HSE gives tetragonal Al$_{2}$MoO$_{6}$ (001) (P4$_{2}$/mnm) (4.3-Å-thick slab) a mean distance to the nearest neighbour of 1.804 Å, a distance between the film's outermost nuclei of 2.742 Å and a shortest distance between two atoms of 1.775 Å.

GGA-PBEsol predicts that a (100)-oriented film of Ti$_{2}$Pt (t ≈ 8 Å, outermost Pt atoms replaced with Cu) has a mean distance to the nearest neighbour of 2.649 Å, a height between the outermost atoms of 6.119 Å and a distance from a replaced site to the nearest atom of the rest of the film of 2.623 Å.

HSE gives orthorhombic MgVO$_{3}$ (010) (Cmcm) (10.1-Å-thick slab) a mean distance to the nearest neighbour of 1.807 Å, a distance between the film's outermost nuclei of 9.668 Å and a shortest distance between two atoms of 1.576 Å.

HSE predicts that the (100) surface of CsLi2Sb (Pmmn) (14.3 Å film) has a mean distance to the nearest neighbour of 2.939 Å, a distance between the film's outermost nuclei of 12.60 Å and a shortest distance between two atoms of 2.618 Å.

HSE gives the (100) surface of BeCd3Te4 (I-42m) (12.5 Å film) a mean distance to the nearest neighbour of 2.567 Å, a distance between the film's outermost nuclei of 13.07 Å and a shortest distance between two atoms of 2.375 Å.

r²SCAN predicts that orthorhombic Ta$_{3}$V$_{2}$Mo$_{3}$ (010) (Immm) (6.7-Å-thick slab) has a mean distance to the nearest neighbour of 2.656 Å, a distance between the film's outermost nuclei of 4.520 Å and a shortest distance between two atoms of 2.550 Å.

r²SCAN predicts that a (11-20)-oriented surface of hexagonal WNb2CN2 (P-6m2) (d_slab = 4.4 Å) has a mean distance to the nearest neighbour of 2.081 Å, a distance between the film's outermost nuclei of 2.850 Å and a shortest distance between two atoms of 1.992 Å.

HSE predicts that tetragonal RbCl$_{2}$F (110) (P4/mmm) (16.8-Å-thick slab) has a mean distance to the nearest neighbour of 2.332 Å, a distance between the film's outermost nuclei of 14.36 Å and a shortest distance between two atoms of 2.028 Å.

r²SCAN gives orthorhombic Zr$_{4}$N (110) (Cmce) (8.4-Å-thick slab) a mean distance to the nearest neighbour of 2.194 Å, a distance between the film's outermost nuclei of 6.886 Å and a shortest distance between two atoms of 2.069 Å.

r²SCAN gives hexagonal La$_{2}$Pd$_{2}$SiAs (11$\bar{2}$0) (P$\bar{6}$m2) (8.6-Å-thick slab) a mean distance to the nearest neighbour of 2.650 Å, a distance between the film's outermost nuclei of 6.821 Å and a shortest distance between two atoms of 2.429 Å.

r²SCAN predicts that cubic CrSbSe (001) (P2$_{1}$3) (9.4-Å-thick slab) has a mean distance to the nearest neighbour of 2.560 Å, a distance between the film's outermost nuclei of 8.003 Å and a shortest distance between two atoms of 2.482 Å.

r²SCAN gives the (11-20) surface of LaIrGe (P63/mmc) (6.4 Å film) a mean distance to the nearest neighbour of 2.658 Å, a distance between the film's outermost nuclei of 4.311 Å and a shortest distance between two atoms of 2.338 Å.